Computed values

With transition-state theory on r2SCAN+rVV10, we obtain for bis(ethylcyclopentadienyl)ruthenium adsorbed on a full inhibitor layer of aniline (bound by aniline → C6H6N* + ½ H2; 1.9 per nm²), less one molecule per cell, on clean (0001) facet of Ru (in-plane cell area 1.57 nm²) (remark: not checked against measurements; with estimated vibrations) an Arrhenius activation energy of molecular desorption at 250 °C of 2.25 eV, a log10(A_des / s⁻¹) for molecular desorption at 250 °C of 18.5, a log10 of the rate constant for non-dissociative desorption in s⁻¹ at 150 °C of -8.3, a log10 of the rate constant for non-dissociative desorption in s⁻¹ at 250 °C of -3.2 and a log10 of the rate constant for non-dissociative desorption in s⁻¹ at 350 °C of 0.3.
Calculations on CHF₃ adsorbed on hydroxylated rutile SnO₂(110), with 4.7 terminal OH and 4.7 bridging OH per nm² (undissociated, 0.78 molecules/nm²) with r2SCAN+rVV10 yield an adsorbate net charge from Bader analysis of -0.02 e and a vacuum level shift upon adsorption of 0.31 eV.
Calculations on the gas-phase dissociative electron attachment e⁻ + NiCp(OH) → NiCp⁻ + OH with ωB97M-V//ωB97X-D3(BJ) (remark: not checked against measurements; a ground state's spin is unsure) yield a thermochemical onset at 0 K of 3.33 eV.
Calculations on the reaction CHCHCHCHCO* → CCHCHCHCO* + H* on Co(0001) with harmonic transition-state theory on r2SCAN+rVV10//rev-vdW-DF2 (remark: the same calculation in rev-vdW-DF2 missed its lab check on barriers; its magnetic state may differ from rev-vdW-DF2's) yield a log10 kb (s⁻¹ per site, unit coverages) at 300 °C of 8.1.
With HSE06 on r2SCAN+rVV10 geometries, we obtain for a free-standing (011) film of 8 cation layers cut from polar orthorhombic (Pca21) HfO2 (polar axis c, at -1.5% biaxial strain, with 1 × (OH⁻ added on the positive face and H⁺ added on the negative face) per 36 Å² cell) (remark: not checked against measurements; sensitive to the arrangement of H; the k-mesh can miss a band edge) an ionization potential E_vac − E_VBM at the positively polarized surface of 7.61 eV, an ionization potential of the negatively polarized surface of 6.49 eV, an electron affinity E_vac − EC on the side with positive bound polarization charge of 2.43 eV, an E_vac − E_CBM at the negative polar face of 1.31 eV and a theoretical VBM–CBM gap (counting any surface states) of 5.18 eV.
With transition-state theory on HSE06-D3(BJ)//r2SCAN+rVV10, we obtain for the reaction O-H* + Ru(tmm)(CO)3 → O-Ru(CO)3(tmm·H)* (Ru(tmm)(CO)3 = tricarbonyl(trimethylenemethane)ruthenium) at a full inhibitor layer of (dimethylamino)trimethylsilane (bound by SiMe3(NMe2) + H* → SiC3H9* + C2H7N; 3.4 per nm²), less one molecule per cell, on amorphous InGaZnO₄ with 6.9 OH per 100 Å² of surface (in-plane cell area 1.16 nm², pressure of the gas 10 Pa) (remark: not checked against measurements; from a constrained structure, not a true saddle; one patch of a glass that a learned potential made; the slab has a lower form; the true top may be higher; with estimated vibrations) a log10 of the rate constant from the adsorbed state in s⁻¹ at 250 °C of -6.1.
With r2SCAN+rVV10, we obtain for the etch step (*O)2SiF2 + H2(g) → (*O)SiHF2 + *OH (H2 breaking the Si-O back bond; once the site has reacted with 1 HF) on SiO₂ (amorphous, OH surface density 4.1/nm²) (Si site, starting coordination 2 F (1.57, 1.58 Å) + 2 O (1.60, 1.61 Å), rupture of the 1.61 Å bond, lateral cell area 1.45 nm²) (remark: one patch of a glass that a learned potential made; one site of one small amorphous model; the surface is metastable, as it has a lower form) a zero-point contribution to the activation barrier measured from the adsorbed reactant of 0.08 eV, a ΔZPE (separated reactants → TS) of 0.11 eV, a zero-point contribution to the adsorption energy of the reactant of 0.03 eV and a zero-point energy difference, product minus isolated reactants of 0.22 eV.
Calculations on antipolar orthorhombic Pbca HfO₂ with an aluminum cation fraction of 6.25% and a compensating oxygen-vacancy concentration of 1.56% of O sites (in-plane lattice fixed to the polar phase's (111) plane at -2% biaxial strain, most stable orientation of this phase, one Hf₃₀Al₂O₆₃ special quasirandom structure) with r2SCAN+rVV10 (remark: not checked against measurements) yield a shortest pseudocubic lattice parameter of 4.949 angstrom, a bpc (apc ≤ bpc ≤ cpc) of 4.980 angstrom and a long-axis lattice parameter of the pseudocubic cell of 5.158 angstrom.
Calculations on diffusion of interstitial H in trinickel aluminide [Pm3̄m] (over-barrier hopping only) with r2SCAN+rVV10 + harmonic transition-state theory on rescaled r2SCAN geometries and vibrations (remark: not checked against measurements; run without spin, though r2SCAN would give the crystal moments) yield a log₁₀[D(100 °C)/(m² s⁻¹)] of -21.8, a log₁₀[D(400 °C)/(m² s⁻¹)] of -14.4, a log₁₀[D(800 °C)/(m² s⁻¹)] of -11.0, an Arrhenius activation energy Ea of diffusion at 400 °C of 1.22 eV and a common logarithm of the diffusion frequency factor D₀ in m²/s at 400 °C of -5.2.
With DFT (r2SCAN), we obtain for a Zn atom (bonded to 5 O; 3.57 Å from the defect) at interstitial H (charge +1; as a hydroxyl; nearest metals Zn at 2.3 Å, Zn at 2.4 Å, Ga at 2.5 Å, Zn at 2.5 Å and Zn at 2.6 Å) in amorphous Ga-Zn oxide (Ga:Zn = 1:2) (remark: not checked against measurements; a learned potential made the glass; without the cell's charged background, about 0.2 eV higher per unit of positive charge; with the core hole its sign may differ) an initial-state Zn 1s core-level binding energy shift relative to the Zn average in the defect-free film of -0.25 eV and an initial-state Zn 1s core-level binding energy shift relative to the same atom in the defect-free structure of 0.14 eV.
Calculations on gaseous GaCl(NH2)2 (name: diamidochlorogallium) with r2SCAN-D4//ωB97X-D3(BJ) (remark: not checked against measurements) yield an adiabatic ionization potential of 9.04 eV, an electron affinity E(optimized neutral) − E(optimized anion) of 0.55 eV and a first VDE of the corresponding monoanion of 1.83 eV.
With DFT (PBEsol), we obtain for Te-doped polar orthorhombic ZrO₂ (Pca2₁) with Te on 3.12% of cation sites (no applied stress, Zr₃₁TeO₆₄ quasirandom supercell (one configuration), homogeneous reversal via polar-spacer layer interchange) (remark: the same calculation in r2SCAN+rVV10 missed its lab check; another path to the same state is lower; real films switch at far lower fields) an ideal coercive field from the steepest point of the switching energy profile, forward of 16.4 MV/cm and a homogeneous-switching coercive field from the path's steepest slope, backward of 16.4 MV/cm.
Calculations on the reaction cyclo[CH2CH2CHCHCH]* → CpH* + H* on Al-terminated γ-TiAl(110) with rev-vdW-DF2 (remark: this method missed its lab check) yield an Ea from the adsorbed reactant of 0.89 eV.
With r2SCAN ΔSCF on r2SCAN+rVV10 geometries, we obtain for a C atom (bonded to H, 2 C and Mo; one of 6 alike) of intact adsorbed Mo(C6H6)2 on uncovered (110) face of molybdenum (surface coverage 0.89 nm⁻²) (remark: not checked against measurements; partly dissociated, with a bond stretched by over 18%; at best metastable, as a reacted form is lower) a core-level C 1s binding-energy shift (relative to C bonded to H, 2 C and Mo in gaseous Mo(C6H6)2, after adding the adsorbate-free surface's work function) of -0.71 eV, an initial-state part of the C 1s shift (relative to C bonded to H, 2 C and Mo in gaseous Mo(C6H6)2, after adding the adsorbate-free surface's work function) of 1.57 eV and a final-state (screening) part of the C 1s shift (relative to C bonded to H, 2 C and Mo in gaseous Mo(C6H6)2, after adding the adsorbate-free surface's work function) of -2.28 eV.
Calculations on the reaction [C5H9O2]* + Mo(CO)6 → [C5H9O2]Mo(CO)5* + CO at a full inhibitor layer of pivalic acid (bound by tBuCOOH + NH2* → C5H9O2* + NH3; 3.4 per nm²), less one molecule per cell, on amorphous Si3N4 with 4.3 NH2 and 4.3 NH per nm² (1.16 nm² cell, gas at 10 Pa) with transition-state theory on ωB97M-V//r2SCAN+rVV10 (remark: not checked against measurements; its edge-sharing tetrahedra may be unusually reactive; one patch of a glass that a learned potential made; the slab has a lower form; with estimated vibrations) yield an Arrhenius activation energy for reaction from the adsorbed state (250 °C) of 1.29 eV, a log10 of the rate constant from the adsorbed state in s⁻¹ at 250 °C of 0.2, a lg(k_rev/s⁻¹), T = 250 °C of 8.5 and a log10 of the reaction probability at 250 °C of -10.9.
With one-shot HSE06 on r2SCAN+rVV10 orbitals and geometries, we obtain for an unsupported (112̄0) slab of corundum-type α-Al₂O₃ (space group R3̄c) containing 8 cation layers (hkl relative to a 4.8 Å × 4.8 Å × 13.0 Å cell, unpassivated) (remark: not checked against measurements; the k-mesh can miss a band edge) a χ (bulk CBM, two-surface average) of 1.49 eV.